First-principles data

Calculations on orthorhombic Ba2SiO4 [Pnma] with MS-PBEl (remark: doubtful: it includes the strain energy of another functional's geometry) yield a ΔHf of -2.98 eV/atom. In experiments on it, the formation enthalpy is -2287.8 kJ/mol (298 K).
With GGA-PBEsol, we obtain for La2CoSi2 [C2/m] a ΔHf of -0.64 eV/atom.